Simulation summary

Calculations on Pd3Se (100) [I-4, #82] (12.6 Å film) with r²SCAN (remark: doubtful: the cells may differ in a second way, such as a distortion that only some of them made, so their differences needn't come from the stated change) yield a surface energy of 0.79 J m-2.